{"compound": "Zr3Si5", "space_group": "P-62m", "method": "MACE-MPA-0 (machine-learned potential)", "elastic constant C44 [GPa]": 106.6, "Poisson's ratio (Hill average)": 0.249, "longitudinal speed of sound in a polycrystal [km/s]": 7.167, "transverse speed of sound in a polycrystal [km/s]": 4.141, "elastic Debye temperature [K]": 535.5}
{"compound": "BaSrCd2Zn2", "space_group": "P-3m1", "method": "PET-OMAD-S (machine-learned potential)", "elastic constant C44 [GPa]": 12.01, "Poisson's ratio (Hill average)": 0.323, "longitudinal speed of sound in a polycrystal [km/s]": 2.938, "transverse speed of sound in a polycrystal [km/s]": 1.504, "elastic Debye temperature [K]": 166.2}